crystal & symmetry & system & method & result \\
\hline
BaOsN3 & Pmc21, no. 26 & using the BaFeN3 cell parameters & r2SCAN meta-GGA & average nearest-neighbor distance ⟨dNN⟩ 1.761 Å; mean distance d_avg of the 3 nearest atoms from the Os site 1.846 Å \\
hemusite (Cu6SnMoS8) & - & +3.6% [110]/[001] shear strain & HSE06 hybrid DFT & average nearest-neighbor distance ⟨dNN⟩ 2.297 Å; shortest Cu nearest-neighbour distance 2.313 Å; longest Cu bond length in the first coordination shell 2.339 Å \\
TaRh2Co & Ama2, no. 40 & using the WRh2Co cell parameters & DFT (PBEsol) & average nearest-neighbor distance ⟨dNN⟩ 2.581 Å; mean distance d_avg of the 12 nearest atoms from the Ta site 2.656 Å \\
HgMnTe2 & P3m1, no. 156 & using the HgZnTe2 cell parameters & DFT (PBEsol) & average nearest-neighbor distance ⟨dNN⟩ 2.688 Å; mean distance d_avg of the 4 nearest atoms from the Mn site 2.669 Å \\
cubic TiS2 & - & uniaxial strain ∥ [001]: -2.4%, transverse dimensions constant & r2SCAN meta-GGA & average nearest-neighbor distance ⟨dNN⟩ 2.409 Å; shortest S nearest-neighbour distance 2.409 Å; longest S bond length in the first coordination shell 2.424 Å \\
CrPt2Cd & P4/mmm, no. 123 & using the CrPt2Ag cell parameters & r2SCAN meta-GGA & average nearest-neighbor distance ⟨dNN⟩ 2.693 Å; mean distance d_avg of the 12 nearest atoms from the Cd site 2.861 Å \\
Pd6Se & R-3m, no. 166 & uniaxial strain ∥ [1-100]: +2%, transverse dimensions constant & r2SCAN meta-GGA & average nearest-neighbor distance ⟨dNN⟩ 2.627 Å; shortest Pd nearest-neighbour distance 2.555 Å; longest Pd bond length in the first coordination shell 3.207 Å \\
GdVO4 & I41/amd, no. 141 & uniaxial strain ∥ [110]: +1.5%, transverse dimensions constant & DFT (PBEsol) & average nearest-neighbor distance ⟨dNN⟩ 1.820 Å; shortest O nearest-neighbour distance 1.714 Å; longest O bond length in the first coordination shell 1.714 Å \\